Crystal, Space group, Method, Atomic volume [Å^3/atom]
Na2Ce2NpS6, C2/m, r2SCAN+rVV10, 25.9
Sc3Bi2Te, C2/m, r2SCAN+rVV10, 26.2
Ba4Zn, I4/mmm, r²SCAN, 52.5
Nb6VPt, Pm-3, r²SCAN, 17.3